PBEsol + Boltzmann transport with a constant mean free path predicts that LaPdCd2 in Cmcm (r2SCAN structure, axes a < c < b) (remark: not checked against measurements) has a transverse orbital magnetoresistance Δρ/ρ at Bλ = 100 T nm (averaged over three axes) of 3.0 %, a transverse orbital magnetoresistance Δρ/ρ at Bλ = 1000 T nm (averaged over three axes) of 75 %, a three-axis-averaged longitudinal orbital magnetoresistance at Bλ = 100 T·nm of 1.4 % and a three-axis-averaged longitudinal orbital magnetoresistance at Bλ = 1000 T·nm of 25 %. PBE0-D3(BJ) on r2SCAN+rVV10 geometries gives the reaction Al-N + HBr → Al-Br + H-N of one molecule with one Al-N bond in AlN in non-crystalline form (at one 1.87 Å bond picked as typical, with the attacked Al bonded to 4 N, and the leaving N to 3 Al at angles of 110° and 114° to the bond) (remark: the same calculation in r2SCAN+rVV10 missed its lab check on reaction energies; a learned potential made the glass; other bonds change too; the search is unsure in glasses with a metal; the molecule falls apart with no barrier; the attacked bond doesn't fully break) a ΔrE relative to the infinitely separated molecule and glass, negative if exoergic of 2.70 eV. r2SCAN+rVV10//rev-vdW-DF2 gives Ru/Si-terminated CsCl-structured RuSi(110) with adsorbed cyclo[C(CCH2)CHCHCHCH] (remark: the same calculation in rev-vdW-DF2 missed its lab check on binding energies) a harmonic Gibbs free energy of adsorption at 10 Pa and 200 °C of -1.31 eV, a harmonic Gibbs free energy of adsorption at 10 Pa and 300 °C of -0.99 eV and a harmonic Gibbs free energy of adsorption at 10 Pa and 400 °C of -0.67 eV. r2SCAN meta-GGA gives InGaZnO4:Ta (R3m) at a doping concentration of 7.7×10²⁰ cm⁻³ (6.25% of In replaced) (crystal with Ga and Zn in separate layers, periodic array of neutral dopants, at the undoped r2SCAN lattice, no spin-orbit coupling) (remark: not checked against measurements) a mean energy of the lowest Ta d level in the conduction band (above the valence band edge) of 3.38 eV, a bottom of the lowest Ta d level in the conduction band (above the valence band edge) of 3.24 eV, a top of the lowest Ta d level in the conduction band (above the valence band edge) of 3.42 eV, a filling of the lowest Ta d level in the conduction band of 0.0 % and a share on Ta of the lowest Ta d level in the conduction band of 55 %.